First-principles data

Compound	Symmetry	Method	Remark	Lowest ω_opt(Γ) (< 0 if imaginary) [cm^-1]
Fe5Co4Ni	P4/m, #83	SevenNet-0 (machine-learned potential)	doubtful: it relaxed to a cell whose proportions differ from the given one's by over 8%	62.94